First-principles data

formula; case; method; remark; result
t-ZrO2 (001) slab in vacuum (P42/nmc, 4 cation layers); indexed on a 3.6 × 3.6 × 5.2 Å cell, in-plane lattice relaxed, with areas as cut, bare; r²SCAN+rVV10; "not checked against measurements; the film left that phase as it relaxed, and what it became depends on the search"; "⟨d_M–O⟩ for surface μ_2-O 1.98 Å; mean Bader charge of 2-coordinate oxygen at the surface -1.24 e; ⟨d_M–O⟩ for surface μ_4-O 2.22 Å; mean Bader charge of 4-coordinate oxygen at the surface -1.37 e"
Pca2_1 Hf0.5Zr0.5O2 (101) slab in vacuum (3 cation layers); polar axis c, Hf and Zr in alternate planes, bare, faces named by its polarization as cut; r²SCAN+rVV10; "not checked against measurements; the film left that phase as it relaxed, and what it became depends on the search"; "mean bond distance from O to its 2 nearest-neighbor cations at the surface the polarization points toward 1.99 Å; mean net Bader charge of O coordinated to 2 metal atoms at the positive polar face -1.24 e; mean bond distance from O to its 3 nearest-neighbor cations at the surface the polarization points toward 2.14 Å; mean net Bader charge of O coordinated to 3 metal atoms at the positive polar face -1.32 e"
Pca2_1 HfO2 (111) slab in vacuum (2 cation layers); polar axis c, 1×2 cell, with 1 × (O²⁻ added on the positive face and O²⁻ taken off on the negative face) per 90 Å² cell, faces named by its polarization as cut; r²SCAN+rVV10; "not checked against measurements; the film left that phase as it relaxed, and what it became depends on the search"; "average metal–oxygen bond distance for O bonded to 2 cations at the negatively poled surface 1.97 Å; average Bader charge of O bonded to 2 cations at the negative polar face -1.25 e; average metal–oxygen bond distance for O bonded to 3 cations at the negatively poled surface 2.12 Å; average Bader charge of O bonded to 3 cations at the negative polar face -1.33 e; average metal–oxygen bond distance for O bonded to 4 cations at the negatively poled surface 2.21 Å; average Bader charge of O bonded to 4 cations at the negative polar face -1.36 e"